Calculated properties

Calculations on Cu₄GeO₄ (I-4m2) (temperature: 300, bands: hse06, carriers: holes, doping: 19) with AMSET without the carriers' screening of phonons (r2SCAN's bands fitted to HSE06's, with spin-orbit coupling) yield a μ_p at 300 K from AMSET of 14 cm²/(V s), an AMSET-calculated p-type mobility at 300 K along the axis with the second-highest mobility of 18 cm²/(V s), a ratio of POP to total scattering rate for holes in the pristine crystal at T = 300 K of 93 %, a 1/τ_POP (holes, pure crystal, 300 K) of 69.3 per ps, a hole mobility at p = 10¹⁹ cm⁻³ and 300 K (AMSET) of 7 cm²/(V s) and an AMSET-predicted p-type electrical conductivity at a carrier density of 10¹⁹ cm⁻³ and T = 300 K of 11 S/cm. Calculations on CuAg₃Si₂Te₆ (P1) (temperature: 300, bands: hse06, carriers: holes, doping: 19) with AMSET without the carriers' screening of phonons (r2SCAN's bands fitted to HSE06's, with spin-orbit coupling) yield a μ_p at 300 K from AMSET of 295 cm²/(V s), an AMSET-calculated p-type mobility at 300 K along the axis with the second-highest mobility of 169 cm²/(V s), a ratio of POP to total scattering rate for holes in the pristine crystal at T = 300 K of 91 %, a 1/τ_POP (holes, pure crystal, 300 K) of 16.2 per ps, a hole mobility at p = 10¹⁹ cm⁻³ and 300 K (AMSET) of 133 cm²/(V s) and an AMSET-predicted p-type electrical conductivity at a carrier density of 10¹⁹ cm⁻³ and T = 300 K of 214 S/cm.